Formula & Symmetry & Method & Alloy formation enthalpy from the F$\bar{4}$3m parent compounds ZnS and HgS [meV atom⁻¹] \\
\hline
ordered Zn$_{0.5}$Hg$_{0.5}$S & P$\bar{4}$m2 & DFT (PBE) & 20.51 \\